Calculated properties

rev-vdW-DF2//r2SCAN+rVV10 predicts that the etch step (*O)3SiF + COF2(g) → (*O)2SiF2 + *OCOF (COF2 breaking the Si-O back bond) on a-SiO2 with 4.1 F atoms/nm² (cleavage of the 1.64 Å bond of the Si initially coordinated by F at 1.56 Å and O at 1.61, 1.62 and 1.64 Å, cell area 1.45 nm²) (remark: r2SCAN+rVV10 missed its lab check on barriers; one patch of a glass that a learned potential made; one site of one small amorphous model; the surface is metastable, as it has a lower form) has an activation energy from the adsorbed state of 1.66 eV, a transition-state energy relative to the separated reactants of 1.36 eV, an energy barrier for the reverse reaction of 2.94 eV and an overall activation energy (maximum energy increase from any state to any subsequent state) of 1.66 eV.